First-principles data

Compound; Symmetry; System; Functional; Theoretical E_gap [eV]; experiment
Ti5Pd; P4/mmm; (110) surface, 8.2 Å film; DFT (PBEsol); 0.00; -
antifluorite Mg2Ge; Fm-3m; (110) surface, 9.0 Å film; DFT (LDA); 0.24; bulk Mg2Ge (antifluorite, Fm-3m): band gap 0.54 eV (298 K, indirect)